First-principles data

DFT-r2SCAN run on Li3NbS2Se2 (Cmm2), +1.6% biaxial strain in the (100) plane, other dimensions held finished: energy relative to the unstrained structure = 0.980 meV/atom, average in-plane normal stress (+ tensile, − compressive) = 0.417 GPa
DFT-PBEsol run on Ga3B3As4Sb2 (P3m1), -3.6% biaxial strain in the (0001) plane, other dimensions held finished: energy relative to the unstrained structure = 30.50 meV/atom, average in-plane normal stress (+ tensile, − compressive) = -7.202 GPa
rVV10 run on monoclinic SiH₃F (#14), under +0.75% shear between [001] and [010] finished: energy relative to the unstrained structure = 0.006 meV/atom, tangential stress = 0.016 GPa
DFT-r2SCAN run on orthorhombic Ge₃O₄ (#55), under +2.25% shear between [100] and [010] finished: energy relative to the unstrained structure = 1.230 meV/atom, tangential stress = 1.244 GPa